Computed values

revPBE predicts that ordered Ge<sub>0.5</sub>Si<sub>2.5</sub>N<sub>4</sub> (space group Pm, monoclinic) (biaxially strained by -3% in the (001) plane) has a hole effective mass (harmonic mean over directions) of 1.384 m₀. PET-OMat-S (machine-learned potential) predicts that fluorite-type Al<sub>2</sub>Cu (biaxially strained by +3% in the (001) plane) (remark: without LO-TO splitting) has a highest-frequency Γ mode without LO–TO splitting of 306 cm^-1.